{"compound": "CeTh2C6", "space_group": "C2/c", "method": "r²SCAN", "compression modulus [GPa]": 96}